First-principles data

PBEsol+D3 run on tetragonal tin monophosphide finished: theoretical band gap = 0.00 eV
r2SCAN run on PdNi₂ (P3̄m1, #164) finished: net magnetic moment = 0.64 μB/atom
PBE run on (110) NiMg surface (Pm3̄m, #221), 6.4 Å thick (remark: doubtful: it includes the strain energy of another functional's geometry) finished: surface energy = 1.24 J/m2
PBEsol run on RbSnCl3 (P21/m) finished: theoretical band gap = 2.75 eV
HSE06 run on Lu₃GaO₆ (R3̄, #148), neutral V_Ga defect (site 2 of 2), supercell size: 40 atoms finished: theoretical widest gap near the Fermi level = 4.724 eV, theoretical gap between filled and empty levels = 0.000 eV, net spin moment of the cell = 3 μB, largest spin moment on one atom = 0.374 μB
LDA run on (100) KLaTi₂O₆ surface (I4̄2m, #121), 8.3 Å thick finished: theoretical smallest direct gap = 2.156 eV
optB86b-vdW run on rock-salt ScS (Fm-3m), (110) surface, 3.6 Å film finished: density of states within about 0.2 eV of the Fermi level = 1.032 states/eV per atom
PBE run on (001) CoNiSi₂ surface (P2₁, #4), 8.9 Å thick finished: density of states within about 0.2 eV of the Fermi level = 0.508 states/eV per atom